Calculated properties

* amorphous ternary oxide containing indium and gallium in a mole ratio of 1 to 1, O atom (neighbours In at 2.16 Å (which has 6 O), In at 2.16 Å (6 O), In at 2.22 Å (5 O), In at 2.32 Å (4 O); 3.7 Å from the defect) at an O vacancy (charge 0; the missing O was bonded to 4 In; nearest metals In at 1.7 Å, In at 2.1 Å, In at 2.5 Å, In at 2.6 Å and Ga at 3.8 Å): HSE06 on r2SCAN geometries (remark: such values missed their lab check; a learned potential made the glass; includes a lasting rearrangement of the glass) oxygen-17 quadrupolar coupling C_Q 1.62 MHz, electric field gradient asymmetry parameter 0.83
* wurtzite GaN with B on 16.7% of the cation sites, (0001) film at -3% biaxial strain, one quasi-random Ga40B8N48 cell, uniform polarization reversal through the layered hexagonal structure: DFT (PBEsol) (remark: the same calculation in r2SCAN+rVV10 missed its lab check; real films switch at far lower fields) intrinsic coercive field for forward switching, from the steepest slope of the energy path 48.9 MV/cm, intrinsic coercive field from the maximum slope of the switching path, backward 46.7 MV/cm
* a-InGaZnO4 obtained at a quenching rate of 3 K ps⁻¹, O atom (neighbours Ga at 2.00 Å (which has 5 O), Zn at 2.00 Å (4 O), Zn at 2.06 Å (4 O), In at 2.36 Å (6 O)), defect-free, quenched sample 3, 1 eV broadening, energy scale calibrated to ZnO's measured peak: r2SCAN with half a core hole (remark: such values missed their lab check; a learned potential made the glass) E_onset (O K-edge, σ = 0.25 Mb) 531.98 eV, E_centroid (O K-edge XAS, 528–548 eV) 538.51 eV, O K-edge NEXAFS peak position (1st of 3) 534.5 eV, O K-edge NEXAFS peak energy (2nd peak out of 3) 536.7 eV, O K-edge photoabsorption peak location (no. 3 of 3) 538.8 eV
* GaAs [F-43m], slip by 1/6[11-2] on (111), in the glide set, under 3% compressive strain along the plane's normal, counting the work against that constant stress: PBEsol on r2SCAN geometries (remark: not checked against measurements) unstable SFE with out-of-plane relaxation only 1429 mJ/m², γ-surface energy at the full slip vector, atoms relaxed only perpendicular to the slip plane 66.1 mJ/m²
* amorphous HfO2 with 6.7 OH per nm², SiH4 adsorbed, 1.19 nm² cell: optB88-vdW//r2SCAN+rVV10 (remark: not checked against measurements; one patch of a glass that a learned potential made) energy change on adsorption of the intact molecule (negative if bound) -0.43 eV
* an extra V atom in amorphous W2N, relaxed from the largest voids, mean over sites: DFT (r2SCAN) (remark: this method missed its lab check; a learned potential made the glass; the glass settled further at some sites; single hops understate the barrier to diffusion) energy barrier of the most facile single hop 1.11 eV, transition-state solution energy for the easiest hop, relative to bulk vanadium 0.20 eV
* single Cu adatom on 1 ML pseudomorphic Cu/Rh(111): transition-state theory on r2SCAN+rVV10 with PBEsol's prefactor (remark: not checked against measurements; the slab's magnetism may be an artefact; the added element's arrangement is assumed) single-path hopping rate in the most favourable direction at 25 °C 1e+11 s⁻¹
* cubic carbon (C) [Fd-3m], ISF lying in the (111) plane: PBEsol on r2SCAN geometries fault energy per unit area 250 mJ/m²
* amorphous ternary oxide containing indium and gallium in a mole ratio of 1 to 5, Ga atom (with a share of the trapped electrons; neighbours O at 1.88, 1.94, 1.95 and 1.99 Å; nearest metal Ga at 2.81 Å; 2.07 Å from the defect) at an O vacancy holding one H (charge -1; as H on metal; the missing O was bonded to 1 In and 3 Ga; nearest metals Ga at 1.5 Å, Ga at 2.1 Å, Ga at 2.1 Å, In at 2.3 Å and In at 3.5 Å): DFT (r2SCAN) (remark: such values missed their lab check; a learned potential made the glass; metals trap two of the electrons, and in HSE06 such forms are almost never as stable as charge +1) ⁷¹Ga QCC (C_Q) -6.2 MHz, electric field gradient asymmetry parameter 0.86
* otherwise H-covered Ge(001)-2×1, with its top layer of Si, gain peak (mostly the Si-H stretch of SiH bonded to two Ge) in the infrared difference spectrum (after less before, reacting groups only, field normal to the surface, 20 cm-1 line width) of the step Cl* + H* → HCl(g) (with both atoms from the first of two neighbouring top atoms that aren't dimerised (SiH-Cl and SiH-H); each site atom also has an outer H), 2.6 nm² cell: r2SCAN+rVV10 (remark: not checked against measurements; this method's intensities are noisy on Si and Ge, and weak ones by twofold or more; the product may have lower forms) IR intensity increase ΔI per cell, as one line of the same peak height 20 km/mol
* CH2NCCH* → CH2NCC* + H* on Ni/Si-terminated NiSi(111): optB88-vdW//rev-vdW-DF2 (remark: the same calculation in rev-vdW-DF2 missed its lab check; the surface itself rearranges; the barrier may be too low, as DFT didn't follow the whole path) activation energy (Ea) relative to the adsorbed reactant state 1.69 eV, transition-state energy referenced to the vapor-phase reactant -1.93 eV
* 2H-MoS2 [P63/mmc], interstitial Cu: r2SCAN+rVV10 Q_Bader(Cu), q = +1 0.59 e
* amorphous In-Ga-Zn oxide (In:Ga:Zn = 1:3:6), O vacancy (charge +1; the missing O was bonded to 1 Ga and 3 Zn; nearest metals Ga at 1.8 Å, Zn at 1.9 Å, Zn at 2.1 Å, Zn at 2.6 Å and Zn at 3.3 Å): DFT (r2SCAN) (remark: not checked against measurements; a learned potential made the glass; this form is never the stable one in HSE06) rms EPR linewidth ΔB_rms (whole pattern, In, Ga and H hyperfine structure) 23.3 mT, standard deviation of the complete electron paramagnetic resonance line shape from hyperfine coupling to all indium, gallium and hydrogen nuclei but the single largest contributor 2.4 mT, unpaired-spin participation ratio relative to the cell size (about 150 atoms) 0.077
* amorphous In-Ga oxide (In:Ga = 3:1), O atom (bonded to 2 In and 2 Ga; to 1 In and 2 Ga without the defect; 2.63 Å from the defect) at an O vacancy holding one H (charge -1; as H on metal; the missing O was bonded to 1 In and 2 Ga; nearest metals Ga at 1.7 Å, Ga at 1.9 Å, In at 2.0 Å, In at 3.2 Å and Ga at 3.2 Å): LAK on r2SCAN geometries (remark: such values missed their lab check; a learned potential made the glass; it may ionize in a larger cell; metals trap two of the electrons, and in HSE06 such forms are almost never as stable as charge +1) oxygen-17 quadrupolar coupling C_Q -2.22 MHz
* gas-phase dissociative electron attachment e⁻ + SbH2Et → SbHEt⁻ + H: r2SCAN-D4//ωB97X-D3(BJ) (remark: not checked against measurements) 0 K thermochemical threshold energy 1.66 eV
* amorphous SiCN:H with a hydrogen content of 39 at.% (simulation cell Si36N22C28H54), reaction Si-C + CH3OH → Si-OCH3 + H-C of one molecule with one Si-C bond, at one 1.89 Å bond picked as typical, with the attacked Si bonded to 3 N and 1 C, and the leaving C to 2 H and 2 Si at angles of 107°, 110° and 115° to the bond: r2SCAN+rVV10 (remark: the glass is a bond-switching model) zero-point vibrational energy correction for the pre-reactive complex with respect to the separated molecule and glass 0.04 eV, change in zero-point energy from the isolated gas molecule and empty glass to the transition state -0.07 eV, zero-point vibrational energy correction to the reaction energy (isolated molecule and bare glass as reactants) 0.13 eV